First-principles data

PBEsol gives the lanthanum bismuth telluride La3Bi2Te3 in P4/nmm a resistivity at 300 K of a square wire 8 nm wide, with spin-orbit coupling of 43.6 μΩ cm. PBEsol predicts that the lanthanum indium antimonide LaInSb2 in P21/m has a resistivity at 300 K of a square wire 8 nm wide, with spin-orbit coupling of 42.0 μΩ cm. PBEsol predicts that intermetallic HfZnGa2 in P4/mmm has a resistivity at 300 K of a square wire 8 nm wide, with spin-orbit coupling of 24.9 μΩ cm. PBEsol gives intermetallic ScTi2Ru3 in P4/mmm a resistivity at 300 K of a square wire 8 nm wide, with spin-orbit coupling of 18.7 μΩ cm. PBEsol gives ScMgAu2 in Fm-3m a resistivity at 300 K of a square wire 8 nm wide, with spin-orbit coupling of 24.4 μΩ cm. PBEsol predicts that IrO2 in Pbcn has a resistivity at 300 K of a square wire 8 nm wide, with spin-orbit coupling of 45.7 μΩ cm. PBEsol predicts that intermetallic Rh3InBi2 in P63/mcm has a resistivity at 300 K of a square wire 8 nm wide, with spin-orbit coupling of 13.4 μΩ cm. PBEsol predicts that intermetallic Ti5ReOs4 in R-3m has a resistivity at 300 K of a square wire 8 nm wide, with spin-orbit coupling of 26.9 μΩ cm. PBEsol predicts that intermetallic Sc3Hf3Os4Ir2 in P-3m1 has a resistivity at 300 K of a square wire 8 nm wide, with spin-orbit coupling of 26.7 μΩ cm. PBEsol predicts that Po2Te in P-3m1 has a resistivity at 300 K of a square wire 8 nm wide, with spin-orbit coupling of 45.6 μΩ cm. PBEsol predicts that the rubidium yttrium bismuth telluride RbY4BiTe4 in R3m has a resistivity at 300 K of a square wire 8 nm wide, with spin-orbit coupling of 56.1 μΩ cm. PBEsol predicts that Ta2VRe2 in P4/mmm has a resistivity at 300 K of a square wire 8 nm wide, with spin-orbit coupling of 23.0 μΩ cm. PBEsol gives intermetallic Pt4Zn3Ga in Pmmm a resistivity at 300 K of a square wire 8 nm wide, with spin-orbit coupling of 14.0 μΩ cm. PBEsol predicts that intermetallic TiTa2Re2 in I4/mmm has a resistivity at 300 K of a square wire 8 nm wide, with spin-orbit coupling of 17.4 μΩ cm. PBEsol predicts that the hafnium thallium carbide Hf2TlC in P63/mmc has a resistivity at 300 K of a square wire 8 nm wide, with spin-orbit coupling of 19.5 μΩ cm.